Simulation summary

formula; symmetry; method; calculated E_gap [eV]
Ca2GaAl3O8; Pm; hybrid DFT (HSE06); 6.21